compound; system; theory; remark; log10 of the frequency factor for reaction of the adsorbed molecule in s⁻¹ at 250 °C; decadic logarithm of the rate coefficient in s⁻¹ for reaction out of the adsorbed state at 250 °C
clean W(110); "reaction [S]* + Ta(NtBu)(NMe2)3 → NMe2* + [S]Ta(NtBu)(NMe2)2 (Ta(NtBu)(NMe2)3 = (tert-butylimido)tris(dimethylamido)tantalum) at a full inhibitor layer of butanethiol (bound by BuSH → C4H9* + S* + ½ H2; 2.7 per nm²), less one molecule per cell,, 1.48 nm² cell, gas at 10 Pa"; transition-state theory on r2SCAN+rVV10; "not checked against measurements; with estimated vibrations"; 13.1; 7.2
amorphous SiO2 film surface with an areal OH density of 4.1/nm²; "reaction [C11H19O2]* + Ru(tmm)(CO)3 → [C11H19O2]Ru(tmm)(CO)2* + CO (Ru(tmm)(CO)3 = tricarbonyl(trimethylenemethane)ruthenium) at a full inhibitor layer of 2,2,6,6-tetramethyl-3,5-heptanedione (enol) (bound by Hthd + OH* → C11H19O2* + H2O; 1.4 per nm²), 1.45 nm² cell, gas at 10 Pa"; transition-state theory on r2SCAN+rVV10; "not checked against measurements; an unconfirmed saddle; one patch of a glass that a learned potential made; the reference layer relaxed to a lower form; the slab has a lower form; with estimated vibrations"; 11.9; -11.5